First-principles data

Formula  Case  Functional  Remark  ²⁷Al Fermi contact coupling A$_{iso}$ [MHz]  Axial part b of the aluminum-27 hyperfine interaction (A∥ = A$_{iso}$ + 2b) [MHz]
2H-AlN  nearest-neighbor S$_{\mathrm{N}}$–V$_{\mathrm{N}}$ pair, charge +1, spin 1/2, about C1 symmetry, nucleus: Al with 4 N at 1.88 to 1.89 Å, 6.02 Å from the atom with the most spin  r2SCAN on HSE06 geometries  the isotropic part lacks core polarization  16.2  1.47